Calculated properties

Task: estimate the rev-vdW-DF2//r²SCAN+rVV10 result for the removal of one surface atom as RuBr3(g) on initially bare Ru(10-10), after adsorbing 17.4 Br per nm² (0.92 nm² cell) (remark: not checked against measurements; a lower structure may exist; a rebuilt layer, which a real surface needn't reach; an upper bound; its electronic state is in doubt).
Answer: removal energy (at the easiest site found, with any ligands taken from the surface) 2.43 eV

Task: estimate the DFT-HSE06 result for interstitial Si near the interface of Si4O5N2 on Si(001) (1.6 Å into the Si from interface 1, bonded to 1 N + 1 O + 1 Si at charge +2, bonded to 2 Si at charge -1) (remark: one site in one model; its depth differs with its charge).
Answer: net spin moment (charge state -1) 1 μB, length of the Si atom's shortest bond, to Si (charge state -1) 2.262 Å, intrinsic atomic orbital (IAO) charge of the Si atom (charge state -1) -0.28 e and largest Hirshfeld spin of one atom, on Si (charge state -1) 0.34 μB

Task: estimate the DFT-r2SCAN result for an O atom (neighbours Ga at 1.83 Å (which has 4 O), Zn at 1.93 Å (4 O), Zn at 2.03 Å (4 O), Zn at 2.06 Å (3 O); 2.45 Å from the defect) at an O vacancy holding one H (charge +1; as H on metal; the missing O was bonded to 1 Ga and 2 Zn; nearest metals Zn at 1.7 Å, Zn at 1.9 Å, Ga at 2.4 Å, Zn at 2.8 Å and Zn at 2.8 Å) in amorphous Ga-Zn mixed oxide with a molar Ga-to-Zn ratio of 1:5 (remark: not checked against measurements; a learned potential made the glass; without the cell's charged background, about 0.2 eV higher per unit of positive charge; with the core hole its sign may differ).
Answer: initial-state O 1s binding-energy shift (relative to its element's mean in the defect-free film) 0.77 eV and initial-state O 1s binding-energy shift (relative to the same atom without the defect) 0.65 eV

Task: estimate the r²SCAN-D4//ωB97X-D3(BJ) result for the reactant complex of the gas-phase ligand exchange Ta(CH3)3Cl2 + GeH4 → TaH(CH3)3Cl + GeH3Cl (singlet) (remark: not checked against measurements).
Answer: enthalpy at 298 K relative to the separated reactants -3.1 kJ/mol